Within G0W0@ωB97X-D3(BJ)//ωB97X-D3(BJ), gaseous Ta(GeH3)Cl4 (name: tetrachloro(germyl)tantalum) (remark: not checked against measurements) is found to have a binding energy of occupied level 13 (counted from the highest, with levels of like energy grouped) of 14.4 eV, a binding energy of occupied level 14 (counted from the highest, with levels of like energy grouped) of 14.8 eV, a binding energy of occupied level 15 (counted from the highest, with levels of like energy grouped) of 18.4 eV, a binding energy of occupied level 16 (counted from the highest, with levels of like energy grouped) of 25.0 eV and a binding energy of occupied level 17 (counted from the highest, with levels of like energy grouped) of 25.6 eV.

Within G0W0@ωB97X-D3(BJ)//ωB97X-D3(BJ), gaseous Pt(vtms)(CO)2 (name: dicarbonyl(vinyltrimethylsilane)platinum) (remark: not checked against measurements) is found to have a binding energy of occupied level 13 (counted from the highest, with levels of like energy grouped) of 15.2 eV, a binding energy of occupied level 14 (counted from the highest, with levels of like energy grouped) of 16.1 eV, a binding energy of occupied level 15 (counted from the highest, with levels of like energy grouped) of 16.1 eV, a binding energy of occupied level 16 (counted from the highest, with levels of like energy grouped) of 16.1 eV, a binding energy of occupied level 17 (counted from the highest, with levels of like energy grouped) of 16.7 eV and a binding energy of occupied level 18 (counted from the highest, with levels of like energy grouped) of 19.2 eV.

gaseous AlMe(NHtBu) (name: (tert-butylamido)(methyl)aluminium) was studied in G0W0@ωB97X-D3(BJ)//ωB97X-D3(BJ) (remark: not checked against measurements), where its binding energy of occupied level 13 (counted from the highest, with levels of like energy grouped) equals 16.0 eV, its binding energy of occupied level 14 (counted from the highest, with levels of like energy grouped) equals 18.3 eV, its binding energy of occupied level 15 (counted from the highest, with levels of like energy grouped) equals 21.7 eV, its binding energy of occupied level 16 (counted from the highest, with levels of like energy grouped) equals 22.3 eV, its binding energy of occupied level 17 (counted from the highest, with levels of like energy grouped) equals 23.9 eV and its binding energy of occupied level 18 (counted from the highest, with levels of like energy grouped) equals 27.1 eV.

Within G0W0@ωB97X-D3(BJ)//ωB97X-D3(BJ), gaseous 1,2,4,5-C6H2F4 (name: 1,2,4,5-tetrafluorobenzene) is found to have a binding energy of occupied level 13 (counted from the highest, with levels of like energy grouped) of 18.4 eV, a binding energy of occupied level 14 (counted from the highest, with levels of like energy grouped) of 19.3 eV, a binding energy of occupied level 15 (counted from the highest, with levels of like energy grouped) of 19.4 eV and a binding energy of occupied level 16 (counted from the highest, with levels of like energy grouped) of 19.8 eV.

Within G0W0@ωB97X-D3(BJ)//ωB97X-D3(BJ), gaseous ZrCl3(NEtMe) (name: trichloro(ethylmethylamido)zirconium) (remark: not checked against measurements) is found to have a binding energy of occupied level 13 (counted from the highest, with levels of like energy grouped) of 15.6 eV, a binding energy of occupied level 14 (counted from the highest, with levels of like energy grouped) of 16.5 eV, a binding energy of occupied level 15 (counted from the highest, with levels of like energy grouped) of 16.9 eV, a binding energy of occupied level 16 (counted from the highest, with levels of like energy grouped) of 20.0 eV, a binding energy of occupied level 17 (counted from the highest, with levels of like energy grouped) of 22.4 eV and a binding energy of occupied level 18 (counted from the highest, with levels of like energy grouped) of 24.2 eV.

gaseous ZrCl3(OMe) (name: trichloro(methoxo)zirconium) was studied in G0W0@ωB97X-D3(BJ)//ωB97X-D3(BJ) (remark: not checked against measurements), where its binding energy of occupied level 13 (counted from the highest, with levels of like energy grouped) equals 38.7 eV.

Within G0W0@ωB97X-D3(BJ)//ωB97X-D3(BJ), gaseous Nb(SiMe3)Cl4 (name: tetrachloro(trimethylsilyl)niobium) (remark: not checked against measurements) is found to have a binding energy of occupied level 13 (counted from the highest, with levels of like energy grouped) of 14.1 eV, a binding energy of occupied level 14 (counted from the highest, with levels of like energy grouped) of 14.6 eV, a binding energy of occupied level 15 (counted from the highest, with levels of like energy grouped) of 15.0 eV, a binding energy of occupied level 16 (counted from the highest, with levels of like energy grouped) of 15.9 eV, a binding energy of occupied level 17 (counted from the highest, with levels of like energy grouped) of 22.3 eV and a binding energy of occupied level 18 (counted from the highest, with levels of like energy grouped) of 23.2 eV.

gaseous IrI (name: iridium monoiodide) was studied in G0W0@ωB97X-D3(BJ)//ωB97X-D3(BJ) (remark: not checked against measurements), where its binding energy of occupied level 13 (counted from the highest, with levels of like energy grouped) equals 11.7 eV, its binding energy of occupied level 14 (counted from the highest, with levels of like energy grouped) equals 12.0 eV and its binding energy of occupied level 15 (counted from the highest, with levels of like energy grouped) equals 20.8 eV.

Within G0W0@ωB97X-D3(BJ)//ωB97X-D3(BJ), gaseous RuCl2Br2 (name: dibromodichlororuthenium) (remark: not checked against measurements) is found to have a binding energy of occupied level 13 (counted from the highest, with levels of like energy grouped) of 25.3 eV.

Within G0W0@ωB97X-D3(BJ)//ωB97X-D3(BJ), gaseous HfCp2(OH)2 (name: bis(cyclopentadienyl)dihydroxohafnium) (remark: not checked against measurements) is found to have a binding energy of occupied level 13 (counted from the highest, with levels of like energy grouped) of 22.6 eV, a binding energy of occupied level 14 (counted from the highest, with levels of like energy grouped) of 27.1 eV and a binding energy of occupied level 15 (counted from the highest, with levels of like energy grouped) of 28.9 eV.

Within G0W0@ωB97X-D3(BJ)//ωB97X-D3(BJ), gaseous HfCp2Cl (name: chlorobis(cyclopentadienyl)hafnium) (remark: not checked against measurements) is found to have a binding energy of occupied level 13 (counted from the highest, with levels of like energy grouped) of 18.2 eV, a binding energy of occupied level 14 (counted from the highest, with levels of like energy grouped) of 22.7 eV, a binding energy of occupied level 15 (counted from the highest, with levels of like energy grouped) of 23.1 eV, a binding energy of occupied level 16 (counted from the highest, with levels of like energy grouped) of 27.1 eV and a binding energy of occupied level 17 (counted from the highest, with levels of like energy grouped) of 38.7 eV.

Within G0W0@ωB97X-D3(BJ)//ωB97X-D3(BJ), gaseous tfac (name: the neutral radical of the trifluoroacetylacetonato ligand) (remark: not checked against measurements) is found to have a binding energy of occupied level 13 (counted from the highest, with levels of like energy grouped) of 16.2 eV, a binding energy of occupied level 14 (counted from the highest, with levels of like energy grouped) of 16.2 eV, a binding energy of occupied level 15 (counted from the highest, with levels of like energy grouped) of 16.3 eV, a binding energy of occupied level 16 (counted from the highest, with levels of like energy grouped) of 16.6 eV, a binding energy of occupied level 17 (counted from the highest, with levels of like energy grouped) of 16.8 eV and a binding energy of occupied level 18 (counted from the highest, with levels of like energy grouped) of 16.9 eV.